Simulation summary

Q: What does AM05 give for skutterudite CoP$_3$?
A: The bulk modulus is 167 GPa.
Measurements on it find a bulk modulus of 152 GPa (skutterudite).

Task: estimate the PBE+D3 result for ZnWO4 (space group P2/c).
Answer: bulk modulus 146 GPa
Measurements on it find a bulk modulus of 145 GPa (wolframite).

Q: What does DFT (LDA) give for tetragonal rutile SnO$_2$?
A: The bulk modulus is 208 GPa.
When it is measured, the bulk modulus is 212.3 GPa (cassiterite (rutile structure), 298 K, adiabatic).

Task: estimate the r2SCAN+rVV10 result for delta′-LiAl$_3$ (space group Pm$\bar{3}$m).
Answer: bulk modulus 71 GPa